Computed values

4H-carborundum [P6$_{3}$mc], substitutional B impurity at the C site neighboring a substitutional Sc impurity at the Si site (B$_\text{C}$–Sc$_\text{Si}$), 4H polytype, charge -1, spin 1/2, on the hexagonal site of C and the quasi-cubic site of Si, about Cs symmetry, nucleus: Sc with 3 C at 2.11 to 2.15 Å and 1 B at 2.15 Å, part of the defect, 2.15 Å from the atom with the most spin; DD-PBE0 on HSE06 geometries (remark: not checked against measurements); eQV_zz/h at the ⁴⁵Sc nucleus -16.1 MHz
monoclinic hafnium(IV) oxide, substitutional F impurity at the O site neighboring a substitutional Sc impurity at the Hf site (F$_\text{O}$–Sc$_\text{Hf}$), charge +1, spin 1/2, on the O site with 3 Hf at a mean 2.08 Å, about C1 symmetry, nucleus: Sc with 6 O at 2.09 to 2.21 Å and 1 F at 2.19 Å, part of the defect, 2.16 Å from the atom with the most spin; DD-PBE0 on HSE06 geometries (remark: not checked against measurements); eQV_zz/h at the ⁴⁵Sc nucleus -16.7 MHz
hafnium zirconate [Pc], substitutional Sc impurity at the Hf site neighboring a substitutional Y impurity at the Hf site (Sc$_\text{Hf}$–Y$_\text{Hf}$), polar orthorhombic phase, Hf and Zr in alternate (001) planes, charge -1, spin 1/2, about C1 symmetry, nucleus: Sc with 7 O at 2.05 to 2.32 Å, part of the defect, 2.05 Å from the atom with the most spin; r2SCAN on HSE06 geometries (remark: not checked against measurements; this charge is never the stable one); eQV_zz/h at the ⁴⁵Sc nucleus 18.3 MHz
MgO [Fm-3m], F on O's site next to Sc on Mg's site, charge +1, spin 1/2, about C2v symmetry, nucleus: Sc with 5 O at 2.12 to 2.20 Å and 1 F at 2.26 Å, part of the defect and with the most spin; HSE06 (remark: not checked against measurements; the sign means little, as η is near 1); eQV_zz/h at the ⁴⁵Sc nucleus -13.4 MHz; η$_{EFG}$ 1